## BaLaAsO (Pmc2_1, #26)
r²SCAN+rVV10 results
volume: 29.5 Å³ per atom